Within RPBE ΔSCF on r2SCAN+rVV10 geometries, a surface Cu atom (bonded to 8 Cu, and to C of the adsorbate; 0.1 Å above the adsorbate-free surface's top heavy atom; one of 2 alike) beside the adsorbed product of the step AlMe3 → AlMe2* + Me* on bare (100)-oriented copper surface (adsorption density 0.99 nm⁻²) (remark: its lab check passed, but had no case like this; the product may have lower forms) is found to have a core-level Cu 2p3/2 binding energy (from the Fermi level, calibrated to one measured line) of 932.56 eV and a core-level Cu 2p3/2 binding-energy shift (relative to the substrate's own line) of -0.25 eV.